| compound | space group | functional | quadrupole coupling size (O) [MHz] | highest NQR line (O) [MHz] |
|---|---|---|---|---|
| Li2TlAlO4 | I-42m | r²SCAN | 5.33 | 1.56 |